DFT results

We ran r²SCAN on ScMoO3 (R-3) and found that its formation energy is -2.76 eV/atom.
When KAgF3 (Pnma) is calculated with GGA-PBE, the formation energy is -1.85 eV/atom.
We ran HSE on Rb3CuC4 (C2/m) and found that its formation energy is 0.33 eV/atom.
When Gd2CS (P6_3/mmc) is calculated with GGA-PBE, the formation energy is -1.20 eV/atom.
We ran HSEsol on CdBrCl (P-3m1) and found that its formation energy is -1.12 eV/atom.
We ran r²SCAN on Na2LiSn2 (I4_1/a) and found that its formation energy is -0.22 eV/atom.
We ran r2SCAN+rVV10 on Cs2Tl3I5Br2 (Amm2) and found that its formation energy is -1.03 eV/atom.
We ran r2SCANh on Cs2PtAu2(CN)4 (P-1) and found that its formation energy is -0.08 eV/atom.